Simulation summary

Formula & Space group & System & Functional & Workfunction [eV] & measured \\
\hline
Al2CoMn2B2 (0 1 0) surface & Cmmm & top layer Mn, then B & DFT (r2SCAN) & 3.63 & - \\
Rh5NiMg2B2 (1 0 0) surface & P4/mbm & top layer Rh, then Mg & DFT (r2SCAN) & 4.10 & - \\
In2Cu4TiSc (1 0 1) surface & P4/mmm & top layer Cu, then Cu and 2 In & DFT (r2SCAN) & 3.88 & - \\
TiW7 & P4/mmm & (100) surface, ending in 4 W over TiW3 & DFT (r2SCAN) & 4.84 & - \\
Tb5Si3B (0001) surface & P63/mcm & top layer a half layer of Tb2B, then Tb3Si3 & DFT (r2SCAN) & 2.56 & - \\
Sn5Rh3Tb2 (0 1 0) surface & Cmc21 & top layer a half layer of Tb, then Sn & DFT (r2SCAN) & 3.21 & - \\
MnB4 (manganese tetraboride) & Pnnm & (1 0 1) face, top layer B, then B and Mn & DFT (r2SCAN) & 4.95 & - \\
EuAl2Ge2 & P-3m1 & (10-10) surface, ending in half a plane of Eu over AlGe & DFT (r2SCAN) & 2.55 & - \\
In4Au2Ba3 (1 0 0) surface & C2/m & top layer a half layer of In, then Ba & DFT (r2SCAN) & 2.62 & - \\
CuPdLa2 (1 0 0) surface & Amm2 & top layer LaCu, then LaPd & DFT (r2SCAN) & 2.96 & - \\
CaHf4S8 & R-3m & (10-11) surface, ending in 2 S over 2 Hf & DFT (r2SCAN) & 5.18 & - \\
InZrCu2 (1 1 1) surface & Fm-3m & top layer Cu, then Zr & DFT (r2SCAN) & 4.93 & - \\
Bi3CuZr5 (0001) surface & P63/mcm & top layer a half layer of Zr2Cu, then Zr3Bi3 & DFT (r2SCAN) & 3.33 & - \\
Ni4Mo (1 2 1) surface & I4/m & top layer Ni4Mo, then Ni4Mo & DFT (r2SCAN) & 5.04 & - \\
Ru2Ba3O9 (11-20) surface & R-3c & top layer Ba3O2, then O & DFT (r2SCAN) & 3.24 & - \\
ScPdSi & Pnma & (001) surface, ending in Pd over Si & DFT (r2SCAN) & 4.47 & - \\
Sc6As2S & C2/m & (310) surface, ending in As over Sc & DFT (r2SCAN) & 3.39 & - \\
Pd5Mg (0 0 1) surface & Cmmm & top layer MgPd2, then 3 Pd & DFT (r2SCAN) & 4.50 & - \\
Mg3CuO4 (2 1 0) surface & Pm-3m & top layer a half layer of Mg2O2, then CuMgO2 & DFT (r2SCAN) & 3.46 & - \\
SrBaAs6 (1 1 0) surface & Cm & top layer As, then 2 As, As and Sr & r2SCAN+rVV10 & 5.01 & - \\
Ag3Ca5 (1 0 1) surface & I4/mcm & top layer Ca, then Ca and Ag & DFT (r2SCAN) & 2.70 & - \\
Al8Fe4Ho (1 0 1) surface & I4/mmm & top layer HoFe2Al2, then Al & DFT (r2SCAN) & 3.93 & - \\
VRh & Cmmm & (100) surface, ending in V over V & DFT (r2SCAN) & 4.02 & - \\
Al8Mn4Sc (1 0 1) surface & I4/mmm & top layer a half layer of Al, then ScMn2Al2 & DFT (r2SCAN) & 4.11 & - \\
Rh2HoSi2 (1 0 3) surface & I4/mmm & top layer Rh, then Si & DFT (r2SCAN) & 4.27 & - \\
AuTh2 (1 1 0) surface & I4/mcm & top layer 2 Th, then Th & DFT (r2SCAN) & 2.91 & - \\
C40 vanadium disilicide (10-11) surface & P6422 & top layer Si, then VSi & DFT (r2SCAN) & 4.64 & VSi2 (P6222): work function = 3.2 eV (298 K) \\
Au2V (0 1 1) surface & Immm & top layer a half layer of V, then Au & DFT (r2SCAN) & 3.57 & - \\
Mn13Si3 (1 0 1) surface & P4mm & top layer Mn7Si, then Mn6Si2 & DFT (r2SCAN) & 4.58 & - \\
Mg7La4Ge6 (0 0 1) surface & C2/m & top layer Mg, then LaMg & DFT (r2SCAN) & 3.10 & - \\
Fe2Sc3Si3 (0 1 0) surface & Cmcm & top layer 2 Sc, then 2 Si & DFT (r2SCAN) & 3.22 & - \\
Pb2Ag5O6 (11-20) surface & P-31m & top layer O, then Ag2Pb2 (out of Ag3Pb2) and O & DFT (r2SCAN) & 4.74 & - \\